Compound; Case; Method; Remark; Result
•C≡Si3 defect near the SiO2/4H-SiC(11-20) interface; 0.8 Å into the 4H-SiC from interface 2, total charge 0, reaction: C• + H2 → C-H + H; LC-ωPBE; "one path at one site in one model; the same calculation in HSE06 missed its lab check"; "formation energy of the initial state from the neutral dangling bond and gas-phase H2 0.11 eV; TS energy referenced to the separated reactants, neutral dangling bond and gas-phase H2 1.08 eV; final-state energy relative to the isolated neutral dangling bond and gas-phase H2 0.22 eV; energy of the separated products relative to the separated reactants 0.13 eV"
Si dangling bond (Ge, O, Si back bonds) near the interface in HfO2/SiO2/Si0.5Ge0.5(001) strained to match Si; 0.4 Å into the Si0.5Ge0.5 from interface 4, the lower (001) face of Si0.5Ge0.5 against SiO2, total charge 0, reaction: Si• + H2 → Si-H + H; r²SCAN+rVV10; "one path at one site in one model; the released atom ends up bonded, not free; the same calculation in HSE06 missed its lab check"; "formation energy of the initial state from the neutral dangling bond and gas-phase H2 -0.28 eV; TS energy referenced to the separated reactants, neutral dangling bond and gas-phase H2 0.72 eV; energy of the separated products relative to the separated reactants 1.00 eV"
three-coordinated Si dangling-bond site (all three neighbours Si) near the interface of HfO2/SiO2 on a Si(001) substrate; 0.6 Å into the Si from interface 4, the lower (001) face of Si against SiO2, total charge 0, reaction: Si• + H2 → Si-H + H; LC-ωPBE; "one path at one site in one model; the released atom ends up bonded, not free; an end point may not be fully relaxed; the same calculation in HSE06 missed its lab check"; "formation energy of the initial state from the neutral dangling bond and gas-phase H2 0.30 eV; energy of the separated products relative to the separated reactants 1.09 eV"
three-Ga-backed N dangling-bond trap near Si3N4 on polar-face GaN; 0.9 Å into the GaN from interface 2, the N face, (000-1), of GaN against Si3N4, total charge 0, reaction: N• + H2 → N-H + H; RPBE; "one path at one site in one model; the released atom ends up bonded, not free; an end point may not be fully relaxed; not checked against measurements"; "formation energy of the initial state from the neutral dangling bond and gas-phase H2 0.45 eV; TS energy referenced to the separated reactants, neutral dangling bond and gas-phase H2 0.70 eV; final-state energy relative to the isolated neutral dangling bond and gas-phase H2 -0.18 eV; energy of the separated products relative to the separated reactants -0.04 eV"